First-principles data

* PtCoGeSi [P21/m]: DFT-LDA density of states within about 0.2 eV of the Fermi level 0.236 states/eV per atom
* W2Ti2SeSTe6 [Pm], +1.5% biaxial strain in the (001) plane: MS2 density of states within about 0.4 eV of the Fermi level 0.337 states/eV per atom